First-principles data

r2SCAN on r2SCAN+rVV10 geometries run on glassy GeSe2, reaction Ge-Se + HF → Ge-F + H-Se of one molecule with one Ge-Se bond, single reaction site picked for a low TS: breaking bond 2.44 Å, first shell of attacked Ge 2 Se, first shell of leaving Se 2 Ge, angle at leaving atom 94° (remark: not checked against measurements; a learned potential made the glass) finished: energy of the pre-reaction complex relative to the gas-phase molecule and the bare glass = -0.28 eV